We ran r2SCAN+rVV10 on hexagonal NbPI in P-6m2, No. 187 and found that its density of states within about 0.2 eV of the Fermi level is 0.841 states/eV per atom.
When BiSbSe4 in Cmmm is calculated with revPBE, the density of states within about 0.2 eV of the Fermi level is 0.773 states/eV per atom.
We ran GGA-PBEsol on trigonal Ta<sub>2</sub>B in P-3m1, No. 164 (on the lattice of Ta2C) and found that its density of states within about 0.2 eV of the Fermi level is 0.629 states/eV per atom, its mean Fermi velocity is 4.318 10⁵ m/s, its Drude plasma energy (mean over directions) is 5.143 eV, its Drude plasma energy (in the basal plane) is 5.558 eV, its Drude plasma energy (along c) is 4.191 eV and its resistivity times mean free path, ρλ (mean over directions) is 8.886 10⁻¹⁶ Ω m².
When orthorhombic HfMo in Cmmm, No. 65 is calculated with GGA-PBEsol, the density of states within about 0.2 eV of the Fermi level is 1.079 states/eV per atom and the mean Fermi velocity is 5.257 10⁵ m/s.
When trigonal VTa<sub>2</sub>NbN<sub>4</sub> in P3m1, No. 156 (on the lattice of ZrTa2NbN4) is calculated with GGA-PBE, the density of states within about 0.2 eV of the Fermi level is 0.397 states/eV per atom, the spin polarisation near the Fermi level is 10.56 % and the largest spin moment on one atom is 0.202 μB.
We ran r²SCAN on B2 LuAu (-1% biaxial strain in the (111) plane) and found that its density of states within about 0.2 eV of the Fermi level is 0.452 states/eV per atom, its mean Fermi velocity is 7.893 10⁵ m/s, its energy relative to the unstrained cell is 2.805 meV/atom and its mean in-plane stress, positive in tension is -1.800 GPa.
We ran r²SCAN on monoclinic Co<sub>2</sub>Ni<sub>2</sub>GeSi<sub>3</sub> in Pm, No. 6 (-1% biaxial strain in the (001) plane) and found that its density of states within about 0.2 eV of the Fermi level is 0.348 states/eV per atom.
When PtCu4Al2 in R3m is calculated with LDA, the density of states within about 0.2 eV of the Fermi level is 0.334 states/eV per atom.
We ran GGA-PBE on rhombohedral NbSSe in R3m, No. 160 and found that its density of states within about 0.2 eV of the Fermi level is 0.854 states/eV per atom and its mean Fermi velocity is 2.471 10⁵ m/s.
We ran GGA-PBEsol on a two-dimensional structure of CuGaSeTe and found that its density of states within about 0.2 eV of the Fermi level is 0.584 states/eV per atom.
We ran rVV10 on WZrS2Te2 in P-6m2 and found that its density of states within about 0.2 eV of the Fermi level is 0.578 states/eV per atom.
We ran vdW-DF on trigonal CoNiIn in P3m1, No. 156 (on the lattice of CoNiGe) and found that its density of states within about 0.2 eV of the Fermi level is 0.911 states/eV per atom.
We ran GGA-PBE on cubic ScSb in Fm-3m, No. 225 (on the lattice of ScAs) and found that its density of states within about 0.2 eV of the Fermi level is 0.179 states/eV per atom, its mean Fermi velocity is 7.927 10⁵ m/s, its Drude plasma energy (mean over directions) is 3.684 eV and its resistivity times mean free path, ρλ (mean over directions) is 28.38 10⁻¹⁶ Ω m².
We ran PW91 on γ-MoC in P-6m2, No. 187 and found that its density of states within about 0.2 eV of the Fermi level is 0.213 states/eV per atom and its mean Fermi velocity is 5.585 10⁵ m/s.
When hexagonal LiCdB<sub>2</sub> in P-6m2, No. 187 (at 6 GPa) is calculated with RPBE+D3, the density of states within about 0.2 eV of the Fermi level is 0.190 states/eV per atom and the mean Fermi velocity is 9.618 10⁵ m/s.
We ran GGA-PBEsol on a two-dimensional structure of CuSnO<sub>2</sub> (+1.6% uniaxial strain in its plane, at right angles to a shortest lattice vector, other dimensions held) (remark: doubtful) and found that its density of states within about 0.2 eV of the Fermi level is 0.299 states/eV per atom.
We ran GGA-PBE on cubic AuAgCd<sub>2</sub> in Fm-3m, No. 225 (on the lattice of AuAgZn2) and found that its density of states within about 0.2 eV of the Fermi level is 0.223 states/eV per atom and its mean Fermi velocity is 15.32 10⁵ m/s.
When tetragonal AsGaAl<sub>2</sub>N<sub>4</sub> in P-42m, No. 111 is calculated with LDA, the density of states within about 0.2 eV of the Fermi level is 0.184 states/eV per atom.
When cubic Li<sub>2</sub>AuSn in F-43m, No. 216 (at 3 GPa) is calculated with GGA-PBEsol, the density of states within about 0.2 eV of the Fermi level is 0.240 states/eV per atom, the mean Fermi velocity is 10.86 10⁵ m/s, the Drude plasma energy (mean over directions) is 6.904 eV and the resistivity times mean free path, ρλ (mean over directions) is 11.57 10⁻¹⁶ Ω m².
We ran revTPSS on monoclinic HfZrSe<sub>2</sub>Te<sub>2</sub> in P2/m, No. 10 (-1.2% uniaxial strain along [001]) and found that its density of states within about 0.2 eV of the Fermi level is 0.148 states/eV per atom.
When WMoSi4 in C2/m is calculated with LDA (VWN), the density of states within about 0.2 eV of the Fermi level is 0.086 states/eV per atom.
We ran GGA-PBE on tetragonal Fe<sub>5</sub>CoPtNi in P4/mmm, No. 123 (+0.8% uniaxial strain along [010]) and found that its density of states within about 0.2 eV of the Fermi level is 0.968 states/eV per atom, its spin polarisation near the Fermi level is -48.38 % and its largest spin moment on one atom is 2.628 μB.
When CSi7 in Cm is calculated with AM05, the density of states within about 0.2 eV of the Fermi level is 0.102 states/eV per atom.
We ran r²SCAN on rhombohedral ordered Sn<sub>0.2</sub>Ge<sub>0.1</sub>Si<sub>0.7</sub> in R3m, No. 160 (-3% biaxial strain in the (0001) plane) and found that its density of states within about 0.2 eV of the Fermi level is 0.107 states/eV per atom, its energy relative to the unstrained cell is 24.21 meV/atom and its mean in-plane stress, positive in tension is -5.681 GPa.
When hcp Cd in P63/mmc (-4.5% biaxial strain in the (0001) plane) is calculated with GGA-PBEsol (remark: doubtful), the density of states within about 0.2 eV of the Fermi level is 0.222 states/eV per atom, the mean Fermi velocity is 14.73 10⁵ m/s and the energy relative to the unstrained cell is 65.81 meV/atom.
When NaLuAl4 in Pm is calculated with PW91, the density of states within about 0.2 eV of the Fermi level is 0.445 states/eV per atom.
When rhombohedral LiFe<sub>2</sub>CuO<sub>6</sub> in R32, No. 155 is calculated with AM05 (remark: not the ground state; doubtful), the density of states within about 0.2 eV of the Fermi level is 0.565 states/eV per atom and the spin polarisation near the Fermi level is -2.98 %.
We ran r2SCAN+D4 on tetragonal LaC<sub>2</sub> and found that its density of states within about 0.2 eV of the Fermi level is 0.325 states/eV per atom and its mean Fermi velocity is 7.583 10⁵ m/s.
We ran GGA-PBEsol on tetragonal VCoSi<sub>2</sub> in P4/mmm, No. 123 and found that its density of states within about 0.2 eV of the Fermi level is 0.825 states/eV per atom and its mean Fermi velocity is 1.987 10⁵ m/s.
When tetragonal CuSn<sub>2</sub>ZnO<sub>4</sub> in P4mm, No. 99 (at 0.5 GPa) is calculated with r2SCAN+D3(BJ), the density of states within about 0.2 eV of the Fermi level is 0.206 states/eV per atom.
We ran r²SCAN on rutile VO<sub>2</sub> (at 10 GPa) and found that its density of states within about 0.2 eV of the Fermi level is 0.815 states/eV per atom.
We ran optB88-vdW on monoclinic CoI<sub>2</sub> in C2/m, No. 12 (remark: doubtful: the cell's symmetry or starting geometry may have kept it from a lower structure) and found that its density of states within about 0.2 eV of the Fermi level is 1.121 states/eV per atom, its spin polarisation near the Fermi level is -5.12 % and its largest spin moment on one atom is 1.385 μB.